monoclinic ZnZrNb2O8 (P2), Zr antisite on the Nb site (Zr_Nb), 1c site (0.5, 0.52, 0), most favorable growth conditions for this defect
functional: r2SCAN with HSE06 band edges
remark: further charges may be stable
formation energy with Fermi level at valence band top (charge -1): 3.03 eV

amorphous Al1O1.09N0.27 on Si3Ge
functional: r²SCAN
remark: a learned potential made the glass; this method failed its lab check
insulator density: 2.942 g/cm³
insulator's optical permittivity: 2.980

Sr2NiSi2 (C2/m)
functional: r²SCAN
elastic constant (C44): 24.7 GPa

rhombohedral Y3Fe7Ga2 (R-3m)
functional: r2SCAN+SOC
magnetic anisotropy constant: -0.19 MJ/m³
magnetic anisotropy energy: -0.032 meV per magnetic atom

monoclinic CuInW2O8 (C2/c), Mg substituting for In (Mg_In), at the defect's most favorable μ limit
functional: r2SCAN with HSE06 band edges
formation energy with Fermi level in mid gap: -0.26 eV

triclinic Ag2CdF6 (P-1)
functional: r²SCAN
mean electron effective mass: 21.00 electron masses

Ti2MoAu (P4/mmm)
functional: r²SCAN
field gradient Vzz (Au): -27.6 ×10²¹ V/m²
field gradient's asymmetry (Au): 0.00
quadrupole coupling size (Au): 365 MHz
highest NQR line (Au): 183 MHz

orthorhombic Ca2Ru3Ir2B4 (Fmmm), Ir-193 Moessbauer spectrometry
functional: r²SCAN
quadrupole splitting (Ir): 3.62 mm/s
field gradient Vzz (Ir): 23.1 ×10²¹ V/m²
field gradient's asymmetry (Ir): 0.31

triclinic NaHfCl14 (P1)
functional: r2SCAN+rVV10 shifted to the HSE06 gap
refractive index at 589 nm: 1.68

W/H-terminated diamond (001) contact
functional: r²SCAN
interface energy: 4.01 J/m²

film of Al2TiO5 (010) [Cmcm] on C (110) [Fd-3m]
functional: r2SCAN+rVV10 with HSE06 band edges
remark: this method missed its lab check
valence offset (film less substrate): -2.38 eV
conduction offset (film less substrate): -2.96 eV

monoclinic Ca2AuSi (P21/m)
functional: r²SCAN
field gradient Vzz (Au): 44.8 ×10²¹ V/m²
field gradient's asymmetry (Au): 0.93
quadrupole coupling size (Au): 592 MHz
highest NQR line (Au): 336 MHz

monoclinic SrHgBe2F8 (C2/m)
functional: r²SCAN
field gradient Vzz (Hg): -20.1 ×10²¹ V/m²
field gradient's asymmetry (Hg): 0.66

orthorhombic BaPdPu2S4 (Cmcm)
functional: r²SCAN
field gradient Vzz (Ba): 5.91 ×10²¹ V/m²
quadrupole coupling size (Ba): 33.7 MHz
highest NQR line (Ba): 17.3 MHz

tetragonal CrCo2Ni9 (P4/mmm)
functional: r2SCAN+SOC
magnetic anisotropy constant: 0.60 MJ/m³
magnetic anisotropy energy: 0.040 meV per magnetic atom
magnetic anisotropy field: 1.3 T
magnetic hardness parameter: 0.75
bound on the energy product: 265 kJ/m³

monoclinic Ba3Sr2Si2N6 (C2/c), negative charge carriers (e⁻)
functional: HSE06+SOC
highest power factor over relaxation time (900 K): 12 ×10¹⁰ W/(m K² s)

trigonal TlGeVBr6 (P312)
functional: r2SCAN+U+rVV10
Curie temperature: 21 K
mean field temperature: 31 K
magnon bandwidth: 12 meV
spin wave stiffness: 45 meV Å²
exchange stiffness: 0.13 pJ/m

amorphous Ti0.9Y0.1O1.95 on 4H-SiC
functional: r2SCAN with hybrid band edges
remark: a learned potential made the glass; this method failed a lab check: barrier for electrons
electron barrier: -0.343 eV

orthorhombic CoPdB (Fdd2)
functional: r2SCAN+SOC
magnetic anisotropy constant: 0.11 MJ/m³
magnetic anisotropy energy: 0.021 meV per magnetic atom
magnetic anisotropy field: 1.2 T
magnetic hardness parameter: 1.66
bound on the energy product: 10 kJ/m³

orthorhombic Ba2LaAlS5 (Cmc21)
functional: r2SCAN+rVV10
rms displacement at 298 K (Al, a): 0.093 Å
rms displacement at 298 K (Al, b): 0.101 Å
rms displacement at 298 K (Al, c): 0.106 Å
rms displacement at 298 K (S, a): 0.095 Å
rms displacement at 298 K (S, b): 0.109 Å
rms displacement at 298 K (S, c): 0.107 Å

monoclinic Na2Cr2SnS6 (C2/m)
functional: r2SCAN+SOC
orbital moments (spins along [1 0 0.11], Cr): -0.017 μB
orbital moments (spins along [0.19 0 1], Cr): -0.017 μB

cubic Y3Au3Bi4 (I-43d), Fe substituting for Y (Fe_Y)
functional: r2SCAN+rVV10 with HSE06 band edges
transition level above valence band (-1/-2): 0.55 eV
transition level below conduction band (-1/-2): 0.20 eV

orthorhombic Pd4AuGa (Cmmm), Au-197 Moessbauer spectrometry
functional: r²SCAN
quadrupole splitting (Au): -0.90 mm/s
field gradient Vzz (Au): -8.47 ×10²¹ V/m²
field gradient's asymmetry (Au): 0.07

SiO2 (101) [P41212] covered by ZnGeN2 (010) [Pna21]
functional: r2SCAN+rVV10
work of separation: 1.41 J/m²
interface dipole: -0.30 eV

Na2CeBiS4 (P2/m)
functional: HSE
calculated band gap: 2.58 eV

tetragonal Sc6ZrIn (P4/mmm)
functional: r²SCAN
remark: The state that began with all its spins parallel has moments of quite other sizes, and lies 3.2 meV per spin above this order in r2SCAN, which is far less than in the model. So its spins don't follow the model, and none of these values can be relied on
Curie Weiss temperature: 110 K

rhombohedral BiScTe3 (R3m), Gd substituting for Bi (Gd_Bi), at the defect's most favorable μ limit
functional: r2SCAN+rVV10 with HSE06 band edges
formation energy with Fermi level at valence band top (charge 0): 0.28 eV

monoclinic Fe2Pt8Al (C2/m)
functional: r2SCAN+SOC
orbital moments (spins along b, Fe): 0.062 μB
orbital moments (spins along b, Al): -0.002 μB
orbital moments (spins along [0.19 0 1], Fe): 0.072 μB
orbital moments (spins along [0.19 0 1], Al): -0.001 μB

BaAuGe3 (I4mm)
functional: r²SCAN
field gradient Vzz (Au): -2.75 ×10²¹ V/m²
field gradient's asymmetry (Au): 0.00

monoclinic La2CuS4 (P21/c), hole carriers
functional: r2SCAN+SOC
Seebeck coefficient at 300 K (doping 1e+21 per cm³): 40 μV/K

half-Heusler ZrCoBi
functional: HSE06+SOC
undoped Seebeck coefficient with scattering by density of states (600 K): 570 μV/K
undoped Seebeck coefficient with scattering by density of states (900 K): 194 μV/K

monoclinic Sc8RuIr2 (C2/m)
functional: r²SCAN
quadrupole coupling size (Ir): 451 MHz
highest NQR line (Ir): 250 MHz